First-principles data

| formula | symmetry | case | functional | remark | result |
|---|---|---|---|---|---|
| SiOCH/Ir(100) interface with fcc Ir and a thin melt-quenched SiOCH layer | - | 47×10¹⁴ atoms/cm² in the layer, 2-sample average, 118 Å² lateral cell | PBEsol + Boltzmann transport | the same calculation in r2SCAN missed its lab check; a learned potential made the layer | non-specularity 1 − p of electron scattering (0 if specular) 0.613; resistivity increase due to surface scattering times film thickness, per surface, for thick films 4.50 μΩ cm nm |
| Si(001)-(2×1), bare except at the reaction site | - | reaction H* + H* → H2(g) (recombinative desorption) at facing atoms of two dimer rows (Si-H and Ge-H), 2.36 nm² slab cell | rev-vdW-DF2//r2SCAN+rVV10 | r2SCAN+rVV10 missed its lab check on barriers; a bare dimer is flat rather than buckled in some state; a spin crossing wasn't calculated; a state with two lone dangling bonds may have a lower, spin-polarized form | activation energy Ea 1.95 eV |
| the reaction H2* → 2 H* on Ru(0001) precovered with 2.5 (Cp) per nm² | - | 1.59 nm² cell | rev-vdW-DF2 | this method missed its lab check on clean surfaces' barriers; the top lies below the separated reactants or products | activation energy of the reverse reaction from the separately adsorbed products 1.02 eV; apparent activation energy relative to the gas-phase reactant -0.45 eV |
| clean (111) surface of bixbyite In2O3 | - | reaction InCl3(CH3CN)2* + 3 H* (on O) → In vacancy holding 3 H + InCl3(CH3CN)2(g) at a top In atom (originally bonded to 5 O), lateral cell area of 1.78 nm² | r2SCAN+rVV10 | not checked against measurements; a state may be metastable | etch product desorption energy 3.43 eV |
| free pair of neutral vanadium and rhodium atoms | - | positive sign corresponds to δ+ on Rh, lowest electronic state obtained | scalar-relativistic r2SCAN | - | electric dipole moment μ(r = 0.6 Å) -2.56 D; electric dipole moment μ(r = 0.7 Å) -2.11 D; electric dipole moment μ(r = 0.8 Å) -2.03 D; electric dipole moment μ(r = 0.9 Å) -2.25 D; electric dipole moment μ(r = 1 Å) -2.51 D; electric dipole moment μ(r = 1.1 Å) -2.55 D |
| amorphous Si3N4 slab terminated by NH2 (4.3 nm⁻²) and NH (4.3 nm⁻²) | - | O atom (in C2H4O; bonded to C, and to Si of the surface) of reacted MeCHO (inserted into a surface Si-N bond), at a coverage of 0.86/nm² | r2SCAN ΔSCF on r2SCAN+rVV10 geometries | its lab check passed, but had no case like this; one small patch, and a learned potential made the glass; the surface is metastable, as it has a lower form; other products may be lower | O 1s core-electron binding energy (CEBE) from the adsorbate-free substrate's vacuum level on a scale anchored to one measured line 535.35 eV |
| zinc-blende indium phosphide | - | V_P defect, charge 0, spin 1/2, about D2d symmetry, nucleus: P with 4 In at 2.55 to 2.57 Å, 2.57 Å from the atom with the most spin, mean of 8 alike | DFT-HSE06 | this charge is never the stable one; a mean over unlike nuclei or directions; the isotropic part lacks core polarization | eigenvalue of A(³¹P) closest to zero 69.9 MHz; ³¹P A-tensor principal component of second-largest magnitude 71.1 MHz; ³¹P A-tensor principal component of greatest magnitude 108 MHz |
| (2×1)-reconstructed Si(100) carrying one H on every dimer atom | - | etch step (*Si)2SiF2 + HF(g) + H2O(g) → (*Si)SiF3 + *SiH + H2O(g) (HF breaking the Si-Si back bond, with H2O as the proton's relay; once the site has reacted with 1 HF), lateral cell area of 1.18 nm² | ωB97M-V//r2SCAN+rVV10 | not checked against measurements | E_coads of both molecules before reaction (negative if bound) -0.80 eV; overall reaction energy, separated reactants to separated products -1.32 eV; reaction energy with products still adsorbed, relative to the separated reactants -1.46 eV; product desorption energy 0.13 eV |
| beta-gallium oxide | #12 | Mo_Ga defect, defect charge +3, Ga site with CN = 4, host d(Ga–O) = 1.84–1.87 Å | DFT-r2SCAN | - | average Bader charge of 3 O atoms 1.8 Å from the defect center (lower-valued of 2 types at that distance) -1.07 e; Bader charge of one O atom 1.8 Å from the defect center (higher value of the 2 types at that distance) -1.01 e; atoms-in-molecules (AIM) charge of one oxygen atom 2.9 Å from the defect's center -1.29 e; Ga Bader charge averaged over 2 atoms located 3.2 Å from the center of the defect 1.92 e; O Bader charge averaged over 2 atoms located 3.3 Å from the center of the defect -1.30 e; O Bader charge averaged over 4 atoms located 3.4 Å from the center of the defect -1.29 e |
| substrate-free alpha-Al2O3 film (R-3c corundum) with (11-20) orientation and 6 layers of cations | - | 4.8 × 4.8 × 13.0 Å cell setting, -2% equibiaxial strain, adsorbate-free | r2SCAN+rVV10 | not checked against measurements; the k-mesh can miss a band edge | average ionization potential of the two surfaces 7.04 eV; electron affinity χ (two-surface average) 2.83 eV; calculated Eg (counting any surface states) 4.2 eV |
| B1-phase AlN with Sc occupying 50% of cation sites | - | zero pressure, one Al24Sc24N48 SQS | HSE06 on r2SCAN+rVV10 geometries | the same calculation in r2SCAN+rVV10 missed its lab check | energy referenced to the wurtzite polymorph 26.3 meV per formula unit |
| gaseous CF3Br | - | name: bromotrifluoromethane | binary-encounter-Bethe (BEB) theory on Hartree-Fock orbitals with an ωB97M-V threshold | not checked against measurements | total electron ionization cross section at 12 eV 0.0620 Å²; total electron ionization cross section at 15 eV 0.740 Å²; total electron ionization cross section at 20 eV 1.90 Å²; total electron ionization cross section at 30 eV 4.15 Å²; total electron ionization cross section at 50 eV 6.53 Å²; total electron ionization cross section at 70 eV 7.39 Å² |